r2SCAN+rVV10 gives the reaction Ga(C2H5)3(g) → Ga(C2H5)2* + C2H5* (dissociative adsorption; Ga(C2H5)2 goes to the N atom and C2H5 to the Al atom) at two bonded surface atoms (bare Al and bare N) on bare AlN (11-20) surface (calculated in a cell of 1.07 square nanometers) a length of the new Ga-N bond in the product of 1.89 Å and a length of the new C-Al bond in the product of 2.03 Å.

DD-PBE0 on HSE06 geometries gives the La-Zr pair (La_Al–Zr_Al) in alpha-Al2O3 (space group R-3c, No. 167) (charge -1, spin 1, about C1 symmetry, nucleus: Al with 6 O at 1.73 to 2.03 Å, 3.32 Å from the atom with the most spin) (remark: the isotropic part lacks core polarization) an isotropic ²⁷Al hyperfine coupling a of 13.8 MHz and an axial ²⁷Al hyperfine coupling b (A∥ = a + 2b) of 0.78 MHz.

PBEsol on r2SCAN geometries predicts that Re substituting for Al (Re_Al) in Al3 Sc1 (space group Pm-3m, No. 221) (Δμi ≤ 0 and vacancy E_f ≥ 0 as the only bounds on the rich limits, no limits from other compounds) (remark: not checked against measurements) has a solution energy (Al-rich, Re from bulk Re) of 0.64 eV and a solution energy (Sc-rich, Re from bulk Re) of 0.01 eV.

HSE06 on r2SCAN geometries gives a Zn atom (bonded to 4 O; 3.80 Å from the defect) at interstitial H (charge -1; as H on metal; nearest metals Zn at 1.6 Å, Zn at 1.8 Å, Ga at 3.1 Å, Ga at 3.2 Å and Zn at 3.3 Å) in amorphous GaZnO_x (Ga/Zn = 1/1) (remark: such values missed their lab check; a learned potential made the glass; usually not the lowest form at this charge) a quadrupole coupling C_Q of ⁶⁷Zn of 22.2 MHz.

r²SCAN gives a Ga atom (bonded to 4 O; 2.36 Å from the defect) at interstitial H (charge -1; as a hydroxyl; nearest metals Zn at 2.3 Å, Ga at 2.4 Å, Ga at 2.5 Å, Ga at 2.7 Å and Ga at 2.8 Å) in amorphous GaZnO_x (Ga/Zn = 2/1) (remark: not checked against measurements; a learned potential made the glass; metals trap two of the electrons; includes a lasting rearrangement of the glass; without the cell's charged background, about 0.2 eV higher per unit of positive charge; with the core hole its sign may differ) an initial-state Ga 1s binding-energy shift (relative to its element's mean in the defect-free film) of 0.18 eV and an initial-state Ga 1s binding-energy shift (relative to the same atom without the defect) of 0.24 eV.

r2SCAN+rVV10//rev-vdW-DF2 gives the reaction SiHCl3* → SiHCl2* + Cl* on Ru/Si-terminated CsCl-type RuSi(110) precovered with 16.5 Ru per nm² (0.97 nm² cell) (remark: not checked against measurements; the program warned about an electronic state; an adsorbed state may be short-lived; it may split as it lands; the surface itself rearranges) a reaction energy (each species adsorbed separately) of -2.96 eV.

HSE06 on r2SCAN geometries gives an H atom (neighbours Ga at 1.67 Å (which has 4 O), Ga at 1.90 Å (4 O); nearest O at 2.28 and 2.36 Å) at an O vacancy holding two H (charge 0; as two H on metals; the missing O was bonded to 3 Ga; nearest metals Ga at 2.0 Å, Ga at 2.1 Å, Ga at 2.5 Å, Ga at 3.4 Å and In at 3.5 Å) in amorphous InGaO_x (In/Ga = 1/5) (remark: such values missed their lab check, which had only other elements; a learned potential made the glass) a quadrupole coupling C_Q of ²H of 0.049 MHz and a field-gradient asymmetry η of 0.60.

HISS + one-dimensional multiphonon theory with HSE06 coupling predicts that Al on Zn's site next to interstitial O in InGaZnO4 (space group P2/m) (with its cations ordered, net spin 1 μB at charge 0 and 0 μB at charge -1) (remark: one charge is never the lowest (negative U); other routes probably dominate; such values missed their lab check badly, and real capture can be far faster) has a direct multiphonon capture cross-section at 300 K (hole capture at charge -1) of 3.1e-17 cm².

PBEsol predicts that polar orthorhombic (Pca21) HfO2 with Sr on 6.25% of the cation sites and compensating vacancies on 3.12% of the O sites ((001) film at 0% biaxial strain, one quasi-random Hf30Sr2O62 cell, uniform polarization reversal with oxygen crossing the cation planes, through Pbcm) (remark: the same calculation in r2SCAN+rVV10 missed its lab check; real films switch at far lower fields) has an intrinsic coercive field from the path's steepest slope (forward) of 18.5 MV/cm and an intrinsic coercive field from the path's steepest slope (backward) of 18.5 MV/cm.

r²SCAN gives (111) cleavage of Be1 Cu1 (space group Pm-3m, No. 221) (interlayer spacing 0.77 Å at the cut, Cu termination on one face and Be on the other) a density of broken bonds of 97.1 per nm² and a longitudinal elastic stiffness along the plane's normal of 342 GPa.

HSE06 on r2SCAN geometries gives an O atom (bonded to 1 In, 1 Ga and 1 Zn; 3.44 Å from the defect) at an O vacancy with one H 3.5 Å away (charge -1; as H on metal; the missing O was bonded to 1 In and 2 Ga; the metals nearest to the vacant site are In at 1.5 Å, Ga at 1.7 Å, In at 2.6 Å, Ga at 2.9 Å and Ga at 3.2 Å) in a-InGaZnO (In:Ga:Zn = 1:2:1) (remark: such values missed their lab check; a learned potential made the glass; metals trap two of the electrons, and in HSE06 such forms are almost never as stable as charge +1) a quadrupole coupling C_Q of ¹⁷O of 5.08 MHz.

HSE06 predicts that an As dangling bond (backed by one Al, one Ga and one In) with added O near the interface of Al2O3 on As-terminated In0.5Ga0.5As(001) (In0.5Ga0.5As side of interface 2 with Al2O3 (lower In0.5Ga0.5As(001) face, As-terminated), distance 0.8 Å) (remark: one site in one model; the passivant also bonds to other atoms) has a net spin moment (charge state -1) of 0.00 μB, a length of the O atom's shortest bond, to Al (charge state -1) of 1.749 Å and an intrinsic atomic orbital (IAO) charge of the O atom (charge state -1) of -0.81 e.